GGA-PBEsol predicts that AuVF6 in No. 148 (under uniaxial strain of +1% in the [0001] direction) has a computed band gap of 0.6 eV.
MS-PBEl gives In3Ga4BP8 in No. 156 (remark: doubtful: so small a gap may close between the k-points) a computed band gap of 0.1 eV.
GW (G0W0 from LDA) gives cubic CsPbCl3 in No. 221 (biaxially strained by -2% in the (001) plane) a computed band gap of 2.8 eV.
r²SCAN+D3(BJ) gives Ti2PtSe6 in No. 12 (external pressure of 6 GPa) a volume of 20 Å³/atom.
GGA-PBEsol predicts that Ni2CoAl3 in P3m1 has a formation energy of -0.2 eV/atom.
SCAN+rVV10 gives NbBAsO in No. 129 a volume of 13 Å³/atom.
rVV10 predicts that Pb2In2S3Po2 in No. 164 has a lattice constant a of 4.254 Å, a lattice constant c of 16.83 Å, a density of 7.289 g/cm³ and a mean distance to the nearest neighbour of 2.993 Å.
r²SCAN predicts that Pb3Nb2O8 in No. 166 has a hole mass (harmonic mean over directions) of 0.922 m_e.